Q: What does r2SCAN-D4//ωB97X-D3(BJ) give for gaseous BH(OiPr) (name: hydrido(isopropoxo)boron) (remark: not checked against measurements)?
A: The vertical ionization energy is 7.85 eV, the ionization energy (adiabatic) is 6.15 eV, the adiabatic electron affinity is -0.04 eV and the vertical detachment energy of the anion is 0.23 eV.

Task: estimate the transition-state theory on ωB97M-V//r2SCAN+rVV10 result for the reaction Ru(dmbd)(CO)2* + H2 → Ru(dmbd)(CO)(H2)* + CO on β-Si3N4(0001) with 6.0 OH and 6.0 NH per nm², carrying the product of Ru(dmbd)(CO)3 → Ru(dmbd)(CO)2* + CO (1.50 nm² supercell, gas pressure 10 Pa) (remark: not checked against measurements; the adsorbed and transition states count from slightly different forms of the surface; the reference surface relaxed to a lower form; the slab has a lower form).
Answer: log10(net TOF / s⁻¹) at 150 °C, without competing reactions -13.7, log10(net TOF / s⁻¹) at 250 °C, without competing reactions -10.5, log10(net TOF / s⁻¹) at 350 °C, without competing reactions -8.3 and log10(net TOF / s⁻¹) at 450 °C, without competing reactions -6.7

Q: What does rev-vdW-DF2 give for adsorbed TiCl on N/Ti-terminated TiN(100)?
A: The Bader net charge Q$_{ads}$ is 0.14 e, the work-function difference between the surface with and without the adsorbate, one adsorbate per 1.07 nm² is 0.42 eV and the highest-frequency harmonic mode of the adsorbate is 360 1/cm.

Q: What does optB88-vdW//r2SCAN+rVV10 give for a full inhibitor layer of methanesulfonic acid (bound by MeSO3H → CH3SO3* + ½ H2) on bare Mo(110) slab (surface cell area 1.54 nm², 5.9 molecules nm⁻²) (remark: r2SCAN+rVV10 missed its lab check on layers' densities and losses)?
A: The average reaction energy per molecule is -2.41 eV and the reaction energy for re-adsorption of the most weakly bound molecule is -1.75 eV.

Task: estimate the ωB97M-V/C-PCM//B3LYP-D4 result for the aqueous cleavage of the Si-O bond of Si(OH)2-O in the ring Si(OH)2O(SiH2O)3 (a cluster model of SiO2) by HF2⁻ (explicit solvation by 3 further H2O, 1 mol dm⁻³ etchant, by an associative mechanism) (remark: this method missed its lab check).
Answer: activation free energy at 25 °C (largest rise from the reactants or any earlier minimum) 43.7 kJ/mol and base-10 logarithm of the per-bond Eyring rate in s⁻¹ at 25 °C and an etchant concentration of 1 mol L⁻¹ 5.1

Q: What does DD-r2SCAN give for Mn on Ga's site in InGaZnO4 (P2/m) (with its cations ordered, net spin 3 μB at charge +1 and 4 μB at charge 0) (remark: such values missed their lab check)?
A: The vertical emission energy for recombination of a conduction band electron with the defect in charge state +1 is 1.28 eV, the E$_{abs}$ for electron photoemission to the conduction band from q = 0 (vertical) is 3.88 eV, the classical (Franck-Condon) emission energy for radiative hole capture at charge 0 is 0.20 eV and the E$_{abs}$ for hole photoemission to the valence band from q = +1 (vertical) is 2.80 eV.

Q: What does r2SCAN ΔSCF on r2SCAN+rVV10 geometries give for a surface C atom (bonded to 4 Si, and to Ru of the adsorbate; 0.6 Å below the adsorbate-free surface's top heavy atom) beside reacted RuO4 (split into ORu (on C and Si) and 3 × OH (with H from the slab, on Si)) on 4H-SiC(0001), with one H on each top Si atom (coverage 1.02 per nm²) (remark: its lab check passed, but had no case like this; other products may be lower)?
A: The carbon 1s ionisation energy referred to the adsorbate-free surface's vacuum level after calibration against a single measured line is 288.22 eV, the C 1s binding energy shift relative to the substrate peak is 0.25 eV, the initial-state C 1s chemical shift referenced to the substrate signal is 0.35 eV and the final-state contribution to the C 1s core-level shift relative to the substrate peak is -0.10 eV.

Task: estimate the PBEsol on rescaled r2SCAN geometries result for the bound H–vacancy pair, with the vacancy on the Au site, in intermetallic AuAl$_2$ (Fm-3m) (H coordination: 4 Al, incl. E$_f$(V_Au) vs. elemental Au, H source: H$_2$ gas) (remark: not checked against measurements).
Answer: dissolution energy neglecting zero-point vibrations 2.87 eV and energy of solution corrected for zero-point vibrations using r2SCAN frequencies 2.83 eV

Task: estimate the r2SCAN-D4/SMD//B3LYP-D4 with no outer waters result for the aqueous conversion of [RuF4(OH)(H2O)]²⁻ (octahedral, doublet) to [RuF4(OH)]²⁻ (square pyramidal, quartet) (stoichiometry completed with H₂O(l)) (remark: not checked against measurements).
Answer: ΔG° at 25 °C 30.1 kJ/mol

Task: estimate the transition-state theory on r2SCAN+rVV10 result for methylsilane adsorbed on 2×1-reconstructed Si(100) with both atoms of each dimer terminated by one Cl apiece (1.18 nm² supercell, gas pressure 10 Pa) (remark: not checked against measurements).
Answer: log10 of the equilibrium site occupancy (fraction of sites) by the intact molecule at 250 °C, neglecting reactions -9.1

Q: What does B3LYP-D4/C-PCM with no outer waters give for the monocation [Co(H$_2$PO$_4$)(H$_2$O)$_5$]⁺ in water solution (octahedral, quartet, ligand bound by 1 phosphoryl O, protonated at phosphoryl O ×2; ligand, in any protonation state: phosphate)?
A: The bond length from Co to the ligand's phosphoryl O is 2.074 Å, the shortest Co–O(aqua) bond length is 2.119 Å and the longest Co–water bond distance is 2.150 Å.

Q: What does GGA-PBEsol give for Ga-substituted wurtzite AlN (16.7% cation-site substitution) (zero stress, one Al$_{40}$Ga$_8$N$_{48}$ special quasirandom structure (SQS), single-domain) (remark: the same calculation in r2SCAN+rVV10 missed its lab check)?
A: The piezoelectric tensor component d$_{33}$ is 5.1 pm/V, the piezoelectric tensor component d$_{31}$ is -2.2 pm/V, the piezoelectric tensor component d$_{15}$ is -3.3 pm/V and the substrate-clamped piezoelectric response d33,f along c is 3.81 pm/V.

Task: estimate the CCSD(T)//ωB97X-D3(BJ) result for the gas-phase ion-pair dissociation e⁻ + Si(O)H → SiH⁺ + O⁻ + e⁻ (remark: not checked against measurements).
Answer: thermochemical threshold at 0 K 12.49 eV

Q: What does B2GP-PLYP-D3(BJ)//ωB97X-D3(BJ) give for the gas-phase dissociative ionization e⁻ + Mo(iPrCp)2H → Mo(iPrCp)H⁺ + iPrCp + 2 e⁻ (remark: not checked against measurements; a ground state's spin is unsure)?
A: The thermochemical threshold at 0 K is 11.40 eV.

Q: What does ωB97M-V/SMD//B3LYP-D4 give for the aqueous Si(NH$_2$)$_3$-NHBH$_2$ + H$_3$PO$_4$ reaction (Si–N cleavage, SiBN cluster model) (3 added explicit waters, c(etchant) = 1 mol/L, associative path instead of the lowest path located) (remark: this method missed its lab check; ωB97M-V's Si-N barriers are far below those from measured etch rates)?
A: The activation free energy at 25 °C (largest rise from the reactants or any earlier minimum) is 113.1 kJ/mol.

Task: estimate the rev-vdW-DF2 result for adsorbed CHNH on Si-terminated tetragonal MoSi$_2$(112) (remark: this method missed its lab check).
Answer: ΔE$_f$ (vs. CH$_4$(g), NH$_3$(g), H$_2$(g)) 1.48 eV

Q: What does GGA-PBEsol give for silver substituted for cobalt at the Σ11 (113)[1-10] symmetrical tilt grain boundary in fluorite-structured CoSi$_2$ (solute concentration at the boundary of 1 atom/0.94 nm²) (remark: not checked against measurements)?
A: The min E$_{seg}$ vs. substitutional solute in bulk CoSi$_2$ (E$_{seg}$ < 0: segregation favored) is -0.76 eV.

Q: What does CCSD(T)//ωB97X-D3(BJ) give for the reaction SnFBr(g) → SnF(g) + Br(g) (remark: not checked against measurements)?
A: The BDE(0 K) is 3.44 eV.

Task: estimate the a collision-limit estimate on CCSD(T)//PBE0-D3(BJ) result for the gas-phase reaction Sn(CH2tBu)Cl3 → SnCl3 + CH2tBu (remark: not checked against measurements).
Answer: log10 of an upper bound on the high-pressure rate constant in s⁻¹ at 200 °C -11.8, log10 of an upper bound on the high-pressure rate constant in s⁻¹ at 300 °C -6.2 and log10 of an upper bound on the high-pressure rate constant in s⁻¹ at 400 °C -2.2

Q: What does r²SCAN give for the vacancy-mediated Si self-diffusion jump in HfSi$_2$ (hafnium silicide) (Cmcm) (Si(4c) → Si(4c) jump between equivalent sites, d = 2.39 Å, fractional displacement (0, -0.11, -0.5), site with nearest neighbor Si at 2.39 Å) (remark: not checked against measurements)?
A: The saddle-point energy relative to the initial state is 0.34 eV.

Task: estimate the r²SCAN result for an O atom (bonded to 4 Ga; 2.77 Å from the defect) at interstitial H (charge -1; as a hydroxyl; nearest metals Ga at 2.5 Å, Ga at 2.5 Å, Ga at 2.6 Å, Ga at 2.7 Å and Ga at 2.7 Å) in amorphous Ga$_2$O$_3$ (a-Ga$_2$O$_3$) (remark: such values missed their lab check; a learned potential made the glass; metals trap two of the electrons, and in HSE06 such forms are almost never as stable as charge +1; includes a lasting rearrangement of the glass).
Answer: C_Q(¹⁷O) -4.26 MHz and quadrupolar asymmetry parameter η$_Q$ 0.71

Task: estimate the ωB97M-V//r2SCAN+rVV10 result for the reaction HfI* + 3 F* → HfF3I(g) at the added Hf atom (originally bonded to 6 F) on HfF4(100) with one added HfF4 unit (1.52 nm² cell) (remark: not checked against measurements).
Answer: etch product desorption energy 2.11 eV

Task: estimate the r2SCAN+rVV10 result for Zr(NEtMe)4 adsorbed on amorphous SiO2 with 4.1 OH per nm² (coverage 0.69 per nm², reacted: ZrC12H34N4 (with H2 from the surface, on O)) (remark: this method missed its lab check; one small patch, and a learned potential made the glass; the surface is metastable, as it has a lower form; other products may be lower).
Answer: adsorption energy of the reacted state relative to the gas-phase molecule (negative if exothermic) -3.42 eV

Task: estimate the CCSD(T)//ωB97X-D3(BJ) result for the gas-phase ion-pair dissociation e⁻ + SnCl(OH) → Sn(OH)⁺ + Cl⁻ + e⁻ (remark: not checked against measurements).
Answer: thermochemical threshold at 0 K 7.32 eV